Simulation summary

We ran HSE06 hybrid DFT on the (La(Hf) + V(O)) complex in monoclinic HfO2 (P2_1/c) (charge 0, spin 1/2, on the O site with 3 Hf at a mean 2.08 Å, about C1 symmetry, nucleus: O with 4 Hf at 2.15 to 2.29 Å, 2.17 Å from the atom with the most spin) and found that its oxygen-17 hyperfine interaction tensor eigenvalue closest to zero is -13.3 MHz, its ¹⁷O principal hyperfine coupling constant (middle by magnitude) is -13.7 MHz, its largest-magnitude principal value of the ¹⁷O hyperfine tensor is -30.2 MHz and its core spin-polarisation contribution to A_iso(¹⁷O) is 3.56 MHz. When N(i) in low quartz (SiO2) (charge -2, spin 1/2, about C1 symmetry, nucleus: O with 2 Si at 1.60 Å, 2.87 Å from the atom with the most spin) is calculated with HSE06 hybrid DFT (remark: this charge is never the stable one), the oxygen-17 hyperfine interaction tensor eigenvalue closest to zero is -2.23 MHz, the ¹⁷O principal hyperfine coupling constant (middle by magnitude) is -2.27 MHz, the largest-magnitude principal value of the ¹⁷O hyperfine tensor is -6.11 MHz and the core spin-polarisation contribution to A_iso(¹⁷O) is 0.73 MHz. We ran HSE06 hybrid DFT on Zr(Al) in α-Al2O3 (charge 0, spin 1/2, about C1 symmetry, nucleus: O with 3 Al at 1.83 to 1.99 Å and 1 Zr at 2.19 Å, 2.19 Å from the atom with the most spin) and found that its oxygen-17 hyperfine interaction tensor eigenvalue closest to zero is -2.90 MHz, its ¹⁷O principal hyperfine coupling constant (middle by magnitude) is -3.25 MHz, its largest-magnitude principal value of the ¹⁷O hyperfine tensor is -12.9 MHz and its core spin-polarisation contribution to A_iso(¹⁷O) is 1.43 MHz.